Crystal	Space group	Functional	MLIP-predicted bulk modulus (Reuss average) at 300 K [GPa]
magnesium hexafluorostannate (MgSnF₆)	R-3	a learned potential, Reuss's bound at 300 K, on a structure that the potential relaxed and DFT didn't	14.1
ZnMoO4	Fd-3m	a learned potential, Reuss's bound at 300 K, on a structure that the potential relaxed and DFT didn't	130.4